r2SCAN+rVV10 run on otherwise H-covered Si(001)-2×1 with rebonded SB steps, reaction SiCl4(g) → SiCl3* + Cl* (dissociative adsorption) at two neighbouring rebonded atoms at a step's foot (bare Si and bare Si), 4.73 nm² cell finished: zero-point correction to the adsorption energy before reaction = 0.01 eV, zero-point correction to the reaction energy (from the separated reactants to the product) = 0.03 eV
r2SCAN+rVV10 run on otherwise Cl-covered Si(001)-2×1, reaction SnCl2(g) → SnCl2* (addition to dangling bonds; the Sn atom bridges the two sites) at the two atoms of one dimer (bare Ge and bare Ge), 2.36 nm² cell (remark: one of the step's bonds has already formed) finished: zero-point correction to the adsorption energy before reaction = 0.03 eV
r2SCAN+rVV10 run on fluorinated alpha-Al2O3(0001), 10.2 F/nm², ligand transfer F* + Ga(NMe2)3 → NMe2* + GaF(NMe2)2, which hands NMe2 to a top Al atom (originally bonded to 2 O and 2 F), simulation cell with a 1.37 nm² cross-section parallel to the surface (remark: the starting site has a lower form) finished: zero-point correction to the adsorption energy before reaction = 0.04 eV, zero-point correction to the reaction energy (from the separated reactants to the separated products) = 0.00 eV